Simulation summary

YTaO$_{4}$ (P2$_{1}$), (100) surface plane, 15.5 Å film by SevenNet-0 (machine-learned potential) -> surface formation energy 0.97 J/m2
Ga$_{2}$Al$_{3}$As$_{4}$Sb (R3m), (11-20) surface plane, 6.2 Å film by PET-OMat-S (machine-learned potential) -> surface formation energy 0.60 J/m2
PdSe (P63/mmc), (11-20) surface, 3.8 Å film by r2SCAN (remark: doubtful: it includes the strain energy of another functional's geometry) -> surface formation energy 0.48 J/m2
ordered Ta$_{0.5}$Nb$_{0.5}$C (C2/m), (100) surface plane, 6.3 Å film by SevenNet-0 (machine-learned potential) -> surface formation energy 2.79 J/m2
NaCl-type GaN, (001) surface plane, 12.7 Å film by LDA (VWN) (remark: doubtful: it includes the strain energy of another functional's geometry) -> surface formation energy 1.25 J/m2
ordered Ca$_{0.25}$Sr$_{0.75}$ (Pm-3m), (111) surface plane, 6.8 Å film by PBE -> surface formation energy 0.35 J/m2
tetragonal SrSi$_{2}$, (110) surface plane, 7.9 Å film by PBE+D3 (remark: doubtful: it includes the strain energy of another functional's geometry) -> surface formation energy 0.91 J/m2
NaTl-type LiCd (Fd-3m), (111) surface, 3.8 Å film by PBEsol -> surface formation energy 1.05 J/m2
beta-Ge$_{3}$N$_{4}$ (P6$_{3}$/m), (0001) surface plane, 4.6 Å film by PBE (remark: doubtful: it includes the strain energy of another functional's geometry) -> surface formation energy 1.91 J/m2
PtNiZn$_{2}$ (Pmmm), (110) surface plane, 4.3 Å film by PET-OMat-S (machine-learned potential) -> surface formation energy 1.24 J/m2
A-type Y$_{2}$O$_{3}$ (P-3m1), (0001) surface plane, 11.8 Å film by PBEsol -> surface formation energy 0.86 J/m2 [measured: Y2O3 (cubic, Ia-3): mean surface energy 1.66 J/m² (surface enthalpy)]
BaS$_{2}$ (Cmcm), (001) surface plane, 9.0 Å film by PET-OMat-S (machine-learned potential) -> surface formation energy 0.30 J/m2
Ru$_{2}$Pt (Immm), (010) surface plane, 5.7 Å film by BLYP (remark: doubtful: it includes the strain energy of another functional's geometry) -> surface formation energy 2.15 J/m2
hexagonal Gd2O3 (P-3m1), (0001) surface, 5.8 Å film by PBE (remark: doubtful: it includes the strain energy of another functional's geometry) -> surface formation energy 0.64 J/m2
Pb2TeS (R-3m), (11-20) surface, 6.5 Å film by PBEsol -> surface formation energy 0.55 J/m2
MoSi$_{2}$C$_{3}$ (Imm2), (010) surface plane, 19.3 Å film by LDA (remark: doubtful: it includes the strain energy of another functional's geometry) -> surface formation energy 1.70 J/m2